clean Cu(111) surface, reaction HfCp(NMe2)3 → C11H22HfN3* + H* (by C-H scission; HfCp(NMe2)3 = (cyclopentadienyl)tris(dimethylamido)hafnium) at a full inhibitor layer of pyrrole (bound by pyrrole → C4H4N* + ½ H2; 4.0 per nm²), less one molecule per cell,, 1.48 nm² cell by r2SCAN+rVV10 → QTAIM charge of the reacting Cu atom at the transition state 0.06 e, QTAIM charge of the reacting C atom at the transition state 0.55 e, QTAIM charge of the reacting H atom at the transition state -0.22 e